Ir(111)-(2×2)-O (θ = 1/4, fcc sites), surface Ir atom (bonded to 9 Ir, and to C of the adsorbate; 1.1 Å below the adsorbate-free surface's top heavy atom; one of 2 alike) beside intact adsorbed MgCp2, coverage 0.98 per nm² | r2SCAN ΔSCF on r2SCAN+rVV10 geometries (remark: its lab check passed, but had no case like this; partly dissociated, with a bond stretched by over 18%) | core-level Ir 4f7/2 binding energy (from the Fermi level, calibrated to one measured line) 60.37 eV | core-level Ir 4f7/2 binding-energy shift (relative to the substrate's own line) -0.44 eV | initial-state part of the Ir 4f7/2 shift (relative to the substrate's own line) -0.54 eV | final-state (screening) part of the Ir 4f7/2 shift (relative to the substrate's own line) 0.10 eV